DFT results

With DFT (r2SCAN), we obtain for triclinic Ag5Au3S4 (P1, #1) an avg. Bader charge (Ag) of 0.41 e, an avg. Bader charge (Au) of 0.06 e and an avg. Bader charge (S) of -0.55 e.
With r2SCAN+rVV10, we obtain for monoclinic AgCuGa2Te2Se2 (C2, #5) an avg. Bader charge (Ag) of 0.22 e, an avg. Bader charge (Cu) of 0.34 e, an avg. Bader charge (Ga) of 0.88 e, an avg. Bader charge (Te) of -0.43 e and an avg. Bader charge (Se) of -0.73 e.
With DFT (r2SCAN), we obtain for tetragonal Ir2PdAl3 (P4/mmm, #123) an avg. Bader charge (Ir) of -2.45 e, an avg. Bader charge (Pd) of -1.56 e and an avg. Bader charge (Al) of 2.15 e.
Calculations on tetragonal AgGaSe2 (P-4m2, #115) with r2SCAN+rVV10 yield an avg. Bader charge (Ag) of 0.33 e, an avg. Bader charge (Ga) of 1.10 e and an avg. Bader charge (Se) of -0.71 e.
Calculations on monoclinic AgBi4S7 (Cm, #8) with r2SCAN+rVV10 yield an avg. Bader charge (Ag) of 0.57 e, an avg. Bader charge (Bi) of 1.36 e and an avg. Bader charge (S) of -0.86 e.
With DFT (r2SCAN), we obtain for W4Co2C (Fd-3m) an avg. Bader charge (W) of 0.66 e, an avg. Bader charge (Co) of -0.41 e and an avg. Bader charge (C) of -1.83 e.
Calculations on NaLi2Fe(CO3)(PO4) (P21) with r2SCAN+U yield an avg. Bader charge (Na) of 0.89 e, an avg. Bader charge (Li) of 0.91 e, an avg. Bader charge (Fe) of 1.51 e, an avg. Bader charge (C) of 2.35 e, an avg. Bader charge (P) of 3.86 e and an avg. Bader charge (O) of -1.49 e.
With r2SCAN+rVV10, we obtain for orthorhombic Ba4Sb2SiSe11 (Cmc21, #36) an avg. Bader charge (Ba) of 1.49 e, an avg. Bader charge (Sb) of 0.95 e, an avg. Bader charge (Si) of 2.22 e and an avg. Bader charge (Se) of -0.91 e.
With DFT (r2SCAN), we obtain for rhombohedral Ba2La4Ti5O18 (R3m, #160) an avg. Bader charge (Ba) of 1.56 e, an avg. Bader charge (La) of 2.18 e, an avg. Bader charge (Ti) of 2.31 e and an avg. Bader charge (O) of -1.30 e.
With DFT (r2SCAN), we obtain for hexagonal Y2Fe3Ru (P63/mmc, #194) an avg. Bader charge (Y) of 1.46 e, an avg. Bader charge (Fe) of -0.48 e and an avg. Bader charge (Ru) of -1.48 e.
With DFT (r2SCAN), we obtain for NdP (Fm-3m) an avg. Bader charge (Nd) of 1.73 e and an avg. Bader charge (P) of -1.73 e.
Calculations on cubic Ce4Rh12Si (Im-3m, #229) with DFT (r2SCAN) yield an avg. Bader charge (Ce) of 1.45 e, an avg. Bader charge (Rh) of -0.59 e and an avg. Bader charge (Si) of 1.27 e.
With DFT (r2SCAN), we obtain for tetragonal Pd4PtAu3 (I4/mmm, #139) an avg. Bader charge (Pd) of 0.10 e, an avg. Bader charge (Pt) of -0.14 e and an avg. Bader charge (Au) of -0.08 e.
Calculations on triclinic ZnVF6 (P-1, #2) with r2SCAN+U yield an avg. Bader charge (Zn) of 1.58 e, an avg. Bader charge (V) of 2.47 e and an avg. Bader charge (F) of -0.67 e.
With DFT (r2SCAN), we obtain for BaCa2Ag6 (P6/mmm) an avg. Bader charge (Ba) of 1.22 e, an avg. Bader charge (Ca) of 1.43 e and an avg. Bader charge (Ag) of -0.68 e.
Calculations on monoclinic Sr3AlN3 (P21/c, #14) with DFT (r2SCAN) yield an avg. Bader charge (Sr) of 1.40 e, an avg. Bader charge (Al) of 2.41 e and an avg. Bader charge (N) of -2.20 e.
With DFT (r2SCAN), we obtain for orthorhombic Mg5ZrPd6 (Immm, #71) an avg. Bader charge (Mg) of 1.58 e, an avg. Bader charge (Zr) of 1.66 e and an avg. Bader charge (Pd) of -1.59 e.
Calculations on hexagonal Zr3Ta2Ge3 (P63/mcm, #193) with DFT (r2SCAN) yield an avg. Bader charge (Zr) of 1.23 e, an avg. Bader charge (Ta) of 0.57 e and an avg. Bader charge (Ge) of -1.61 e.
Calculations on Zr5C4O (Immm) with DFT (r2SCAN) yield an avg. Bader charge (Zr) of 1.98 e, an avg. Bader charge (C) of -2.11 e and an avg. Bader charge (O) of -1.48 e.
Calculations on NaCa2ReN4 (Pmn21) with DFT (r2SCAN) yield an avg. Bader charge (Na) of 0.85 e, an avg. Bader charge (Ca) of 1.51 e, an avg. Bader charge (Re) of 2.27 e and an avg. Bader charge (N) of -1.54 e.
With r2SCAN+rVV10, we obtain for orthorhombic CuVO4 (Imma, #74) an avg. Bader charge (Cu) of 1.41 e, an avg. Bader charge (V) of 2.29 e and an avg. Bader charge (O) of -0.93 e.
Calculations on triclinic Pd4Cu5Sb (P-1, #2) with DFT (r2SCAN) yield an avg. Bader charge (Pd) of -0.34 e, an avg. Bader charge (Cu) of 0.17 e and an avg. Bader charge (Sb) of 0.52 e.
Calculations on tetragonal SrGeN2 (I-42d, #122) with DFT (r2SCAN) yield an avg. Bader charge (Sr) of 1.50 e, an avg. Bader charge (Ge) of 1.98 e and an avg. Bader charge (N) of -1.74 e.
With r2SCAN+U, we obtain for monoclinic Bi5Cu2O12 (C2/m, #12) an avg. Bader charge (Bi) of 2.14 e, an avg. Bader charge (Cu) of 1.42 e and an avg. Bader charge (O) of -1.13 e.
Calculations on orthorhombic La2Pd4In3 (Cmce, #64) with DFT (r2SCAN) yield an avg. Bader charge (La) of 1.49 e, an avg. Bader charge (Pd) of -0.87 e and an avg. Bader charge (In) of 0.18 e.
With DFT (r2SCAN), we obtain for monoclinic Cu2NiO2 (C2/c, #15) an avg. Bader charge (Cu) of 0.57 e, an avg. Bader charge (Ni) of 1.17 e and an avg. Bader charge (O) of -1.16 e.
Calculations on trigonal CrSeCl (P3m1, #156) with r2SCAN+rVV10 yield an avg. Bader charge (Cr) of 1.34 e, an avg. Bader charge (Se) of -0.68 e and an avg. Bader charge (Cl) of -0.66 e.
Calculations on Rb2KZnF6 (I4/m) with DFT (r2SCAN) yield an avg. Bader charge (Rb) of 0.91 e, an avg. Bader charge (K) of 0.89 e, an avg. Bader charge (Zn) of 1.71 e and an avg. Bader charge (F) of -0.74 e.
With r2SCAN+rVV10, we obtain for trigonal NaCaScBr6 (P-31c, #163) an avg. Bader charge (Na) of 0.88 e, an avg. Bader charge (Ca) of 1.56 e, an avg. Bader charge (Sc) of 1.94 e and an avg. Bader charge (Br) of -0.73 e.
Calculations on cubic GaV4Se8 with DFT (r2SCAN) yield an avg. Bader charge (Ga) of 1.05 e, an avg. Bader charge (V) of 1.35 e and an avg. Bader charge (Se) of -0.80 e.
With DFT (r2SCAN), we obtain for tetragonal Sm2Pd2Pb (P4/mbm, #127) an avg. Bader charge (Sm) of 1.52 e, an avg. Bader charge (Pd) of -1.18 e and an avg. Bader charge (Pb) of -0.69 e.
With DFT (r2SCAN), we obtain for monoclinic CaSiO3 (P21/c, #14) an avg. Bader charge (Ca) of 1.64 e, an avg. Bader charge (Si) of 3.31 e and an avg. Bader charge (O) of -1.65 e.